First-principles data

Fe3CoNi12 (P4/mmm) by MEAM (force field) (remark: without LO-TO splitting) -> maximum zone-center phonon frequency (no LO-TO splitting) 307 cm-1
ordered Mg0.25Cd0.5Hg0.25S (#121) by MN15 -> strong-absorption onset (α = 10 μm⁻¹) 3.946 eV, optical reflectivity at a wavelength of 589 nm 14.07 %, n at 589 nm 2.201, extinction coefficient at 589 nm 0.000, n at 193 nm 2.348, extinction coefficient at 193 nm 0.658
Al5Zn3Sr2 (#115), -3% biaxial strain in the (110) plane by PBEsol+D3(BJ) (remark: doubtful) -> near-Fermi-level density of states (DOS, window half-width ≈ 0.2 eV) 0.345 states/eV per atom
C12H10P2Te2 (P1), at 2 GPa by r2SCAN+D3(BJ) -> harmonic mean of the directional hole effective masses 0.917 m0